{"formula": "Na2AmO5B", "sg": "Cmcm, no. 63", "xc": "DFT (r2SCAN)", "electron effective mass [electron masses]": 14.00}